- bare Ru(0001), RuO4 adsorbed on a full inhibitor layer of 1-octanethiol (bound by OctSH → C8H17S* + ½ H2; 5.7 per nm²), 1.57 nm² cell: r2SCAN+rVV10 (remark: not checked against measurements; it binds more strongly between the inhibitors; the adsorbed precursor is ionized, so this holds only at about one per cell) molecular E_ads, negative for exothermic adsorption -0.78 eV
- clean copper (111) surface, trihydrido(trimethylamine)aluminium adsorbed on a full inhibitor layer of butanethiol (bound by BuSH → C4H9S* + ½ H2; 6.1 per nm²), less one molecule per cell,, 1.48 nm² supercell: rev-vdW-DF2//r2SCAN+rVV10 (remark: not checked against measurements; it binds more strongly between the inhibitors) molecular E_ads, negative for exothermic adsorption -0.35 eV
- amorphous SiO2 carrying chemisorbed O-Ru(EtCp)* (from Ru(EtCp)(NC4H4) + O-H*, pyrrole eliminated), 4.1 OH per nm², H2 adsorbed, 1.45 nm² supercell: rev-vdW-DF2//r2SCAN+rVV10 (remark: not checked against measurements; one patch of a glass that a learned potential made; the precursor's own reaction is doubtful; the slab has a lower form) molecular E_ads, negative for exothermic adsorption -0.36 eV
- TiN(111), with a full layer of NH in the places of the next N, tricarbonyl(2,3-dimethylbutadiene)ruthenium adsorbed, 0.93 nm² cell: optB88-vdW//r2SCAN+rVV10 (remark: not checked against measurements) molecular E_ads, negative for exothermic adsorption -0.77 eV
- clean tungsten (110) surface, tetrakis(dimethylamido)hafnium adsorbed on a full inhibitor layer of dichlorodimethylsilane (bound by SiMe2Cl2 → SiC2H6* + 2 Cl*; 2.0 per nm²), less one molecule per cell,, 1.48 nm² supercell: r2SCAN+rVV10 (remark: not checked against measurements) molecular E_ads, negative for exothermic adsorption -1.10 eV
- amorphous HfO2 with 6.7 OH per nm², dichlorodimethylsilane adsorbed, 1.19 nm² cell: rev-vdW-DF2//r2SCAN+rVV10 (remark: not checked against measurements; includes a rearrangement of the surface; one patch of a glass that a learned potential made; the adsorbed molecule has a nearly broken bond) molecular E_ads, negative for exothermic adsorption -0.64 eV